Simulation summary

formula  case  functional  remark  result
t-HfO2 (101) slab in vacuum (P42/nmc, 5 cation layers)  indexed on a 3.6 × 3.6 × 5.2 Å cell, with 2 × (O replaced by NH) on each face per 45 Å² cell  LDA on r²SCAN+rVV10 geometries  not checked against measurements; the bare film is only metastable; it may have no barrier to the lower form; only metastable  E_sub per O replaced by NH (referenced to the clean slab, NH3 consumed, H2O formed, negative if favored) 0.901 eV
a free-standing (010) film of 6 cation layers cut from antipolar orthorhombic (Pbca) Hf0.5Zr0.5O2  indexed on a 10.0 × 5.2 × 5.1 Å cell, Hf and Zr in alternate planes, with 2 HF taken up on each face per 51 Å² cell  r²SCAN on r²SCAN+rVV10 geometries  not checked against measurements; the bare film is only metastable  energy of adsorption on the initially bare film, per HF (negative when energetically favoured) -2.713 eV
unsupported 8-cation-layer (011) slab cleaved from ferroelectric o-ZrO2 (Pca21)  polar axis c, 1×2 cell, with 3 × (F⁻ added on the positive face and O replaced by F on the negative face) per 76 Å² cell  r²SCAN+rVV10  not checked against measurements; includes the effect of the field from its faces' net charge; the bare film is only metastable; it may have no barrier to the lower form; only metastable  ΔE_rxn per surface charge pair for bare slab + HF → modified slab + H2O -3.405 eV